Computed values

Tl₃Y₂SbS₆ (C2/m) was studied in r²SCAN+rVV10 shifted to the HSE06 gap, where its refractive index in the long-wavelength limit equals 2.98, its electronic dielectric constant equals 8.89, its refractive index n (λ = 589 nm) equals 3.59, its Δn(λ → ∞) equals 0.035, its optical birefringence at 589 nm equals 0.153 and its optical absorption edge at 1 μm⁻¹ (direct transitions only) equals 1.83 eV.
Cs6H3IBr2 (C2/m) was studied in r²SCAN+rVV10 shifted to the HSE06 gap, where its refractive index in the long-wavelength limit equals 1.67, its electronic dielectric constant equals 2.80, its refractive index n (λ = 589 nm) equals 1.71, its Δn(λ → ∞) equals 0.015, its optical birefringence at 589 nm equals 0.018 and its Abbe coefficient equals 25.
KTiIO₆ (P312) was studied in r²SCAN shifted to the HSE06 gap, where its refractive index in the long-wavelength limit equals 1.84, its electronic dielectric constant equals 3.40, its refractive index n (λ = 589 nm) equals 1.89, its Δn(λ → ∞) equals 0.143, its optical birefringence at 589 nm equals 0.162 and its Abbe coefficient equals 27.
Rb₅TlCl₆ (C2/m) was studied in r²SCAN+rVV10 shifted to the HSE06 gap, where its refractive index in the long-wavelength limit equals 1.63, its electronic dielectric constant equals 2.67, its refractive index n (λ = 589 nm) equals 1.66, its Δn(λ → ∞) equals 0.000, its optical birefringence at 589 nm equals 0.000 and its Abbe coefficient equals 35.
K₃InV₂O₈ (P3̄m1) was studied in r²SCAN shifted to the HSE06 gap, where its refractive index in the long-wavelength limit equals 1.84, its electronic dielectric constant equals 3.38, its refractive index n (λ = 589 nm) equals 1.88, its Δn(λ → ∞) equals 0.075, its optical birefringence at 589 nm equals 0.080 and its Abbe coefficient equals 30.
Within r²SCAN+rVV10 shifted to the HSE06 gap, Tl₂SnAs₂O₆ (P3̄m1) is found to have a refractive index in the long-wavelength limit of 2.13, an electronic dielectric constant of 4.54, a refractive index n (λ = 589 nm) of 2.21, a Δn(λ → ∞) of 0.106, an optical birefringence at 589 nm of 0.149 and an Abbe coefficient of 19.
Within r²SCAN shifted to the HSE06 gap, magnesium hexafluorosilicate (MgSiF₆) (Fm3̄m) is found to have a refractive index in the long-wavelength limit of 1.33, an electronic dielectric constant of 1.78, a refractive index n (λ = 589 nm) of 1.34, an Abbe coefficient of 150, an optical absorption edge at 1 μm⁻¹ (direct transitions only) of 10.93 eV and a theoretical absorption onset relative to the band gap of 0.91 eV.
RbCeCoF₆ (Imma) was studied in r²SCAN+U shifted to the HSE06 gap, where its refractive index in the long-wavelength limit equals 1.48, its electronic dielectric constant equals 2.18, its refractive index n (λ = 589 nm) equals 1.48, its Δn(λ → ∞) equals 0.010, its optical birefringence at 589 nm equals 0.010 and its Abbe coefficient equals 86.
Li₈USe₆ (R3̄) was studied in r²SCAN shifted to the HSE06 gap, where its refractive index in the long-wavelength limit equals 2.11, its electronic dielectric constant equals 4.47, its refractive index n (λ = 589 nm) equals 2.19, its Δn(λ → ∞) equals 0.026, its optical birefringence at 589 nm equals 0.034 and its Abbe coefficient equals 19.
Within r²SCAN shifted to the HSE06 gap, RbCu₂(SO₄)₂(OH)·H₂O (Cm) is found to have a refractive index in the long-wavelength limit of 1.66, an electronic dielectric constant of 2.75, a refractive index n (λ = 589 nm) of 1.68, a Δn(λ → ∞) of 0.111, an optical birefringence at 589 nm of 0.127 and an Abbe coefficient of 39.
Within r²SCAN+rVV10 shifted to the HSE06 gap, Na₄BaBr₆ (Cmcm) is found to have a refractive index in the long-wavelength limit of 1.74, an electronic dielectric constant of 3.02, a refractive index n (λ = 589 nm) of 1.77, a Δn(λ → ∞) of 0.016, an optical birefringence at 589 nm of 0.017 and an Abbe coefficient of 36.
FeTi(PO4)2 (P21/m) was studied in r²SCAN+U shifted to the HSE06 gap, where its refractive index in the long-wavelength limit equals 1.89, its electronic dielectric constant equals 3.56, its refractive index n (λ = 589 nm) equals 2.13, its Δn(λ → ∞) equals 0.047, its optical birefringence at 589 nm equals 0.336 and its optical absorption edge at 1 μm⁻¹ (direct transitions only) equals 2.11 eV.